Simulation summary

- MgSn₂ZnTe₄ in P2/m, monoclinic: r2SCAN meta-GGA density 6.078 g/cm³, mean distance to the nearest neighbour 3.003 Å, lattice constant a 7.497 Å, lattice constant b 4.313 Å, lattice constant c 7.509 Å, β of the conventional cell 109.5 °
- KBiZr₂O₆ in R3, rhombohedral: HSE06 hybrid DFT bulk modulus 92 GPa
- C₆H₅FN₂ in P1̄, triclinic, at 4 GPa: GLLB-SC (remark: doubtful) hole mass (harmonic mean over directions) 4.412 m_e
- LiLuNiPb in F4̄3m, cubic: PET-OMat-S (machine-learned potential) longitudinal speed of sound in a polycrystal 3.677 km/s, transverse speed of sound in a polycrystal 2.149 km/s, elastic Debye temperature 272.7 K
- TiFeCoSi in P4₂/mmc, tetragonal: r2SCAN meta-GGA (remark: doubtful: it includes the strain energy of another functional's geometry) energy relative to the F-43m order 166.5 meV/atom
- KLiNb₂S₆ in R3, rhombohedral: DFT (PBEsol) bulk modulus 24 GPa
- Sc₂Hf₂Pd₉Pt₃ in C2/m, monoclinic: r²SCAN-L (remark: doubtful: it includes the strain energy of another functional's geometry) formation energy -0.91 eV per atom
- Sc2AlNbO7 in C2/m, C2/m order with 100% unlike pairs: optPBE-vdW formation energy -3.38 eV per atom
- C₅H₄O₃ in P2₁/c, monoclinic, at 2 GPa: vdW-DF2 (remark: doubtful) mean electron effective mass 2.84 electron masses
- CdMg₄SeTe₄ in Imm2, orthorhombic: r²SCAN+rVV10 mean electron effective mass 0.21 electron masses
- BaVSe₂H in P4/mmm, tetragonal: AM05 (remark: not the ground state) density of states within about 0.4 eV of the Fermi level 0.736 states/eV per atom, largest spin moment on one atom 1.769 μB
- ordered ReSi₀.₅Ge₀.₅ in P2₁, monoclinic: r2SCAN meta-GGA mean distance from the Re site to its 13 nearest neighbours 2.767 Å